At the r²SCAN ΔSCF level, an O atom (neighbours Ga at 1.86 Å (which has 4 O), In at 2.13 Å (5 O), In at 2.21 Å (5 O); 2.43 Å from the defect) at an O vacancy (charge +2; the missing O was bonded to 3 In and 1 Ga; nearest metals In at 2.2 Å, Ga at 2.3 Å, In at 2.3 Å, In at 2.8 Å and Ga at 3.1 Å) in amorphous indium gallium oxide with an atomic In:Ga ratio of 3:1 (remark: not checked against measurements; a learned potential made the glass; without the cell's charged background, about 0.2 eV higher per unit of positive charge) shows a XPS chemical shift ΔE$_b$ of the O 1s level relative to its mean in the defect-free film of 0.59 eV.
At the r²SCAN ΔSCF level, an O atom (of a hydroxyl; neighbours Zn at 2.03 Å (which has 5 O), In at 2.10 Å (5 O), Zn at 2.32 Å (6 O); H at 0.990 Å; 0.99 Å from the defect) at an O vacancy holding two H (charge +2; as one H on metal and a hydroxyl; the missing O was bonded to 3 In and 1 Ga; nearest metals Ga at 1.8 Å, In at 2.3 Å, In at 2.5 Å, In at 2.5 Å and Ga at 3.6 Å) in a-In–Ga–Zn–O with cation ratio In:Ga:Zn = 2:1:2 (remark: a learned potential made the glass; without the cell's charged background, about 0.2 eV higher per unit of positive charge) shows a XPS chemical shift ΔE$_b$ of the O 1s level relative to its mean in the defect-free film of 1.43 eV.